According to r²SCAN, oxygen-site fluorine (F_O) in anatase TiO2 has a Bader charge on F for defect charge state q = +1 of -0.78 e.